{"formula": "Ga-Zn-O in the amorphous phase (Ga:Zn at. ratio 5:1)", "case": "O atom (bonded to 3 Ga; to 4 Ga without the defect; 2.30 Å from the defect) at an O vacancy holding one H (charge -1; as H on metal; the missing O was bonded to 2 Ga and 2 Zn; nearest metals Zn at 1.6 Å, Ga at 1.8 Å, Ga at 2.1 Å, Zn at 2.2 Å and Ga at 3.2 Å)", "xc": "HSE06 on r²SCAN geometries", "remark": "such values missed their lab check; a learned potential made the glass; metals trap two of the electrons", "NQCC C_Q for ¹⁷O [MHz]": 4.51}